{"formula": "Cu₂HgPbTe₄", "sg": "I-42m", "xc": "r²SCAN+SOC", "formation energy [eV atom⁻¹]": -0.2}